DFT results

YPd2Sn (P63/mmc), neutral Sn-on-Pd antisite, 32-atom cell, from the pure elements
functional: r2SCAN
remark: doubtful
formation enthalpy: 1.3 eV

LaSrNaBr$_6$ (P3), neutral interstitial hydrogen atom, 27-atom supercell, elemental reference states
functional: r2SCAN
formation enthalpy: 2.3 eV

Ga$_3$In$_4$N$_7$ (R3m), neutral nitrogen vacancy (site 5 of 7), 42-atom supercell, elemental reference states
functional: HSE06
remark: doubtful: it includes the strain energy of another functional's geometry
formation enthalpy: 1.6 eV

Zn$_2$La$_{13}$ (P$\bar{1}$), neutral zinc vacancy, La-rich environment, 30 atoms per supercell
functional: r2SCAN
formation enthalpy: 0.5 eV

Ba3Pt7Sn2 (C2/m), neutral Pt vacancy (6-fold site), 36-atom cell, from the pure elements
functional: PBEsol
formation enthalpy: 2.1 eV

AlIn$_3$As$_2$Sb$_2$ (Amm2), neutral interstitial fluorine atom, 32-atom supercell, elemental reference states
functional: PBEsol+D3(BJ)
remark: doubtful: it includes the strain energy of another functional's geometry
formation enthalpy: -3.3 eV

GeSi$_2$ (P2/m), neutral germanium vacancy (site 2 of 2), Ge-rich environment, 48 atoms per supercell
functional: LDA
remark: doubtful: it includes the strain energy of another functional's geometry
formation enthalpy: 3.6 eV

Ta$_3$Mg$_5$N$_8$ (R$\bar{3}$m), neutral magnesium vacancy (site 2 of 3), 32-atom supercell, elemental reference states
functional: HSE06
remark: doubtful: it includes the strain energy of another functional's geometry
formation enthalpy: 2.8 eV

SrRhGa6 (P4/mmm), neutral Rh vacancy, 32-atom cell, from the pure elements
functional: r²SCAN+SOC
formation enthalpy: 2.3 eV

NiZr$_4$S$_8$ (C2/m), neutral interstitial carbon atom, 26-atom supercell, elemental reference states
functional: BLYP
remark: doubtful: it includes the strain energy of another functional's geometry
formation enthalpy: 5.0 eV

MnTlSbI$_6$ (P312), neutral interstitial lithium atom, 27-atom supercell, elemental reference states
functional: SOGGA
remark: doubtful: it includes the strain energy of another functional's geometry
formation enthalpy: -0.8 eV

HgCd$_4$MgTe$_6$ (Cm), neutral cadmium vacancy (site 3 of 4), 36-atom supercell, elemental reference states
functional: PBEsol
formation enthalpy: 2.5 eV

Au3In4 (I-43d), neutral In vacancy, 28-atom cell, Au-rich
functional: PBEsol
formation enthalpy: 0.5 eV

AlGaBN$_3$ (Cc), neutral boron vacancy, 36-atom supercell, elemental reference states
functional: optPBE-vdW
remark: doubtful: it includes the strain energy of another functional's geometry
formation enthalpy: 7.7 eV

ordered Mg$_{0.125}$Zn$_{0.875}$S (P3m1), neutral zinc vacancy (site 1 of 3), 32-atom supercell, elemental reference states
functional: N12
formation enthalpy: 4.4 eV

ScAsTe (P4/nmm), neutral antisite arsenic on the scandium sublattice, 24-atom supercell, elemental reference states
functional: HSE06
remark: doubtful: it includes the strain energy of another functional's geometry
formation enthalpy: 4.6 eV

SnHfSi$_2$O$_8$ (Cmmm), neutral interstitial hydrogen atom, 48-atom supercell, elemental reference states
functional: rev-vdW-DF2
remark: doubtful: it includes the strain energy of another functional's geometry
formation enthalpy: 2.1 eV

In$_5$Sc$_3$ (Cmmm), neutral antisite scandium on the indium sublattice (site 3 of 3), Sc-rich environment, 32 atoms per supercell
functional: PBEsol
formation enthalpy: -0.3 eV

Zn$_2$CdS$_3$ (Imm2), neutral antisite zinc on the cadmium sublattice, 30-atom supercell, elemental reference states
functional: vdW-DF3-opt2
remark: doubtful: it includes the strain energy of another functional's geometry
formation enthalpy: -0.4 eV

KEuSiS4 (P21/m), neutral S vacancy (site 1 of 3), 28-atom cell, from the pure elements
functional: PBEsol
formation enthalpy: 1.5 eV

Hf5NbN6 (P-6m2), neutral H interstitial, 48-atom cell, from the pure elements
functional: MS-PBEl
remark: doubtful: it includes the strain energy of another functional's geometry
formation enthalpy: 0.4 eV

AlGa$_4$P$_4$As (I$\bar{4}$m2), neutral antisite aluminum on the phosphorus sublattice (next to 2 Al and 2 Ga), 50-atom supercell, elemental reference states
functional: PBEsol
formation enthalpy: 3.8 eV

AgZrHf$_2$N (P4/mmm), neutral silver vacancy, 30-atom supercell, elemental reference states
functional: vdW-DF2
remark: doubtful: it includes the strain energy of another functional's geometry
formation enthalpy: 1.6 eV

Zn$_3$Cu$_2$Ca (P6/mmm), neutral calcium vacancy, 36-atom supercell, elemental reference states
functional: HSE06
remark: doubtful: it includes the strain energy of another functional's geometry
formation enthalpy: 2.6 eV

PdMg$_3$ (P6$_3$cm), neutral palladium vacancy, Mg-rich environment, 24 atoms per supercell
functional: MACE-MPA-0 (machine-learned potential)
formation enthalpy: 0.6 eV

TaHfSe$_3$Te (P3m1), neutral selenium vacancy (site 3 of 3), 24-atom supercell, elemental reference states
functional: r2SCAN
remark: doubtful: it includes the strain energy of another functional's geometry
formation enthalpy: 3.5 eV

SnRh$_2$RuSc$_4$ (R$\bar{3}$m), neutral antisite scandium on the ruthenium sublattice, 32-atom supercell, elemental reference states
functional: PET-OMAD-S (machine-learned potential)
formation enthalpy: 2.0 eV

Zn$_3$Cd$_2$Mg$_3$S$_8$ (Pm), neutral zinc vacancy (site 2 of 3), 32-atom supercell, elemental reference states
functional: HSE06
remark: doubtful: it includes the strain energy of another functional's geometry
formation enthalpy: 3.8 eV

PdPt$_7$Ge$_2$Si$_6$ (Pm), neutral platinum vacancy (site 3 of 7), 32-atom supercell, elemental reference states
functional: HSE06
remark: doubtful: it includes the strain energy of another functional's geometry
formation enthalpy: 1.8 eV

GaPd$_5$Mg (P4/mmm), neutral antisite magnesium on the palladium sublattice (12-fold site), 28-atom supercell, elemental reference states
functional: PBEsol
formation enthalpy: -1.3 eV

TiSn2 (Fddd), neutral Sn vacancy (4-fold site), 36-atom cell, Ti-rich
functional: HSE06
remark: doubtful: it includes the strain energy of another functional's geometry
formation enthalpy: 1.8 eV

InZnCu$_{14}$ (P4/mmm), neutral copper vacancy (site 1 of 5), 32-atom supercell, elemental reference states
functional: PET-MAD-S 1.6 (machine-learned potential)
formation enthalpy: 1.2 eV